Computed values

HSE06 run on tetragonal Cs2CuI2Cl4 (space group No. 139) finished: maximum magnitude of the atomic-sphere moment μ(Cu) = 0.59 μ_B
r²SCAN run on triclinic La3YPt4 (space group No. 2) finished: La 5d electron count per atom (filled states) = 2.1, lanthanum 5d band centre (filled states only, Fermi level at zero) = -2.77 eV, La 4f electron count per atom (filled states) = 0.2, lanthanum 4f band centre (filled states only, Fermi level at zero) = -2.54 eV, Y 4d electron count per atom (filled states) = 1.8, yttrium 4d band centre (filled states only, Fermi level at zero) = -2.68 eV
r2SCAN with spin–orbit coupling run on monoclinic Ba3SiBr2 (space group No. 12) finished: valence-band spin splitting = 0.00 meV, spin-splitting coefficient αVB = 0.00 eV Å, conduction-band spin splitting = 0.00 meV, spin-splitting coefficient αCB = 0.00 eV Å
r²SCAN run on orthorhombic BaSrAuIn (space group No. 38) finished: intraband plasma frequency = 3.36 eV, rms electron group velocity at EF = 4.58 ×10⁵ m/s, electrical resistivity times electron MFP = 21.3 ×10⁻¹⁶ Ω m², smallest principal plasma frequency = 2.15 eV, maximum plasma frequency = 4.04 eV, ρ0λ along the best axis = 14.7 ×10⁻¹⁶ Ω m²
r²SCAN run on rhombohedral EuPaO4 (space group No. 166) finished: formation enthalpy = -3.75 eV atom⁻¹
r²SCAN run on monoclinic CrCo5 (space group No. 12) finished: Cr local moment = -2.76 μ_B
r²SCAN run on tetragonal Mg4CuAg3 (space group No. 123) finished: 400–700 nm absorption cross section per volume of a sphere in water in the small-particle limit = 11 μm²/μm³, 700–1350 nm absorption cross section per volume of a sphere in water in the small-particle limit = 3.2 μm²/μm³
r²SCAN run on tetragonal MgNi2IrB (space group No. 123) finished: 450 nm reflectance = 52 %, 550 nm reflectance = 57 %, 633 nm reflectance = 59 %, 650 nm reflectance = 61 %
r2SCAN+rVV10 run on cubic Ga4BiAs3 (space group No. 215) finished: N(EF) = 0.001 per eV per atom
r2SCAN shifted to the HSE06 gap run on potassium nitrate-III finished: energy at which direct absorption first reaches 1 per micrometre = 6.53 eV, theoretical absorption onset energy minus bandgap = 1.41 eV, energy at which direct absorption first reaches 10 per micrometre = 6.58 eV, optical absorption coefficient for vertical transitions at a wavelength of 589 nm = 0.00 per μm, η_max of an ideal 0.5 μm thick solar cell (direct transitions only) = 0.0 %
r²SCAN run on MnRuPdGa (space group F-43m) finished: formation enthalpy = -0.43 eV atom⁻¹
r²SCAN run on ScRh2Sn (space group Fm-3m) finished: N(EF) with SOC = 0.51 per eV per atom